Relaxed structures from a DFT study of the aqueous cleavage of the Si-O bond of Si(OSiH3)(OH)2-OSiH3 (a cluster model of SiO2) by HF with H3O⁺; 3 further explicit waters, its parts already together

They can include metastable forms and fragments. Learned potentials proposed many of the starting structures.

The reactants' complex (1 F, 18 H, 8 O and 3 Si atoms, charge +1, singlet), relaxed in B3LYP-D4 in a continuum of water:
30
pbc="F F F"
O -0.083 0.712 1.786
Si 0.843 0.145 0.547
O 0.249 0.849 -0.788
O 0.695 -1.48 0.445
Si 1.684 -2.825 0.462
O 2.391 0.5 0.805
Si 3.763 1.412 0.713
F -3.628 -0.678 0.467
O -2.56 1.466 1.309
O -0.924 -0.64 -2.689
O -1.799 2.715 -0.749
O -1.958 -1.983 -0.572
H 0.175 0.532 2.704
H -0.12 0.294 -1.527
H 0.818 -3.985 0.164
H 2.734 -2.676 -0.571
H 2.301 -2.963 1.8
H 4.923 0.496 0.775
H 3.795 2.353 1.857
H 3.77 2.165 -0.562
H -1.688 -1.552 -1.426
H -3.033 0.63 0.985
H -2.347 2.048 0.469
H -1.653 1.167 1.623
H -1.512 -0.133 -3.271
H -0.354 -1.157 -3.282
H -0.964 2.201 -0.846
H -1.53 3.631 -0.579
H -2.85 -1.281 -0.015
H -1.141 -1.96 -0.032
